First-principles data

Fe2PtNi [Cmmm], -1% uniaxial strain along [001] by DFT (PBE) → longest center-to-vertex distance in the Ni coordination polyhedron 2.623 Å, strain averaged over the two transverse directions 0.237 %